We ran B3LYP-D4/C-PCM with no outer waters on [Sn(H₃SiO₄)(OH)(H₂O)₂] dissolved in water (seesaw, singlet, ligand bound by 1 O, protonated at O ×3; ligand, in any protonation state: silicate) and found that its Sn–O(ligand) distance is 2.124 Å, its r(Sn-OH) is 2.126 Å, its shortest tin–water bond length is 2.561 Å and its length of the longest tin–water bond is 2.626 Å.